DD-RSH-CAM gives a Nb dopant on a Ga site (NbGa) in CuAu-ordered GaAlAs₂ (chemically ordered alloy) a distance from the Nb atom to its nearest neighbour, As (charge +2) of 2.48 Å, a displacement of the Nb atom from the lattice site (charge +2) of 0.05 Å, a distance from the Nb atom to its nearest neighbour, As (charge +1) of 2.51 Å, a displacement of the Nb atom from the lattice site (charge +1) of 0.03 Å, a distance from the Nb atom to its nearest neighbour, As (charge 0) of 2.52 Å and a displacement of the Nb atom from the lattice site (charge 0) of 0.02 Å.